First-principles data

With MS-PBEl, we obtain for MnNi₅Ga₂ in I4/mmm (remark: not the ground state) a density of states within about 0.2 eV of the Fermi level of 0.609 states/eV per atom, a spin polarisation near the Fermi level of -30.98 % and a largest spin moment on one atom of 3.727 μB.
With LDA, we obtain for HfNiAgAl in F4̄3m a density of states within about 0.2 eV of the Fermi level of 0.444 states/eV per atom and a mean Fermi velocity of 3.122 10⁵ m/s.